DFT results

K<sub>2</sub>PtS<sub>2</sub> (010) surface [Immm, No. 71], t<sub>film</sub> = 10.3 Å by RPBE => CBM depth below vacuum 3.68 eV
LaSbO4 [Pbcn], (010) surface, 12.9 Å film by DFT-PBEsol => CBM depth below vacuum 2.56 eV